DFT results

SG4 run on LiPoO2Br [P21/m], (001) surface, film 21.5 angstroms in thickness (remark: doubtful: it includes the strain energy of another functional's geometry) finished: specific surface energy = 0.73 J m-2
PET-OMat-S (machine-learned potential) run on HfCoPt2 [I4/mmm], (100) surface, film 5.8 angstroms in thickness finished: specific surface energy = 2.12 J m-2
PBEsol+U run on Rb2PuCl6 [P-3m1], (10-10) surface, film 18.8 angstroms in thickness (remark: doubtful: it includes the strain energy of another functional's geometry) finished: specific surface energy = 0.09 J m-2
optB88-vdW run on ordered Zr2.5Ti0.5Zn2 [P4/mmm], (110) surface, film 4.6 angstroms in thickness (remark: doubtful: it includes the strain energy of another functional's geometry) finished: specific surface energy = 1.73 J m-2
HSE12s run on LaRhSn2 [Cmcm], (100) surface, film 9.0 angstroms in thickness (remark: doubtful: it includes the strain energy of another functional's geometry) finished: specific surface energy = 1.16 J m-2
PET-MAD-S 1.6+D3(BJ) (machine-learned potential) run on InGa3PAs3 [R3m], (11-20) surface, film 10.1 angstroms in thickness finished: specific surface energy = 0.75 J m-2
r²SCAN run on layered LiRhO2 [R-3m], (11-20) surface, 9.1 Å film finished: specific surface energy = 2.27 J m-2
HISS run on Cu2Al3 [P-3m1], (11-20) surface, film 8.2 angstroms in thickness (remark: doubtful: it includes the strain energy of another functional's geometry) finished: specific surface energy = 1.03 J m-2